First-principles data

amorphous HZO (Hf:Zr = 84:16) | r2SCAN+rVV10 (remark: a learned potential made the glass) | harmonic heat capacity (100 K): 0.120 J/(g K) | harmonic heat capacity (150 K): 0.180 J/(g K) | harmonic heat capacity (200 K): 0.227 J/(g K) | harmonic heat capacity (250 K): 0.263 J/(g K) | harmonic heat capacity (300 K): 0.289 J/(g K) | harmonic heat capacity (400 K): 0.322 J/(g K)
amorphous SiC₁.₈₅₇ (2.462 g/cc) | r2SCAN+rVV10 (remark: a learned potential made the glass) | harmonic heat capacity (100 K): 0.181 J/(g K) | harmonic heat capacity (150 K): 0.352 J/(g K) | harmonic heat capacity (200 K): 0.513 J/(g K) | harmonic heat capacity (250 K): 0.654 J/(g K) | harmonic heat capacity (300 K): 0.772 J/(g K) | harmonic heat capacity (400 K): 0.949 J/(g K)